amorphous InGaZnO4 (cooled at 270 K/ps), O atom (bonded to 2 In and 1 Zn at 1.95 to 2.07 Å), defect-free, quenched sample 3; r²SCAN (remark: such values missed their lab check; a learned potential made the glass); quadrupole coupling C_Q of ¹⁷O: -4.90 MHz; field-gradient asymmetry η: 0.69